According to r²SCAN+rVV10 with HSE06 band edges + a hydrogenic model with r²SCAN's band mass, an Al$_{Cd}$ center in wurtzite cadmium sulfide (remark: this method missed its lab check) has a (1+/0) CTL above the VBM of 2.20 eV and a (1+/0) CTL below the CBM of 0.03 eV. In experiments on CdS (P63mc), the defect level below the conduction band is 0.03 eV (for Al, donor, Cd site) and the defect level below the conduction band is 0.03 eV (for Al, donor, on Cd site).